| compound | space group | method | result |
|---|---|---|---|
| TaMnGe | Pnma | r2SCAN meta-GGA | states at Fermi level with spin-orbit coupling 0.34 per eV per atom |
| Fe2CuAl | I4/mmm | r2SCAN meta-GGA | plasma frequency 6.14 eV; rms Fermi velocity 7.23 ×10⁵ m/s; resistivity times mean free path 11.1 ×10⁻¹⁶ Ω m²; lowest plasma frequency 5.92 eV; highest plasma frequency 6.57 eV; resistivity times mean free path along best axis 11.1 ×10⁻¹⁶ Ω m² |
| Mg2Cu3In | P63/mmc | r2SCAN meta-GGA | permittivity at 633 nm (ε1) -15; permittivity at 633 nm (ε2) 29 |
| Pr4C2Cl5 | Immm | r2SCAN meta-GGA | reflectance (450 nm) 34 %; reflectance (550 nm) 29 %; reflectance (633 nm) 30 %; reflectance (650 nm) 29 % |
| GdCuOTe | P4/nmm | r2SCAN meta-GGA | mean Bader basin volume (Gd) 16.0 Å³; mean Bader basin volume (Cu) 14.2 Å³; mean Bader basin volume (O) 12.9 Å³; mean Bader basin volume (Te) 32.6 Å³ |
| YZrPSe | R3m | r2SCAN meta-GGA | nearest neighbours (Zr–P) 2.59 Å; nearest neighbours (Y–P) 2.73 Å; nearest neighbours (Zr–Se) 2.85 Å |
| Ti3IrSe6 | R-3 | r2SCAN meta-GGA | absorption of a small sphere in water (400 to 700 nm) 16 μm²/μm³; absorption of a small sphere in water (700 to 1350 nm) 8.5 μm²/μm³ |
| Cu3CoO6 | Cmmm | r2SCAN+U | states at the Fermi level 0.21 per eV per atom |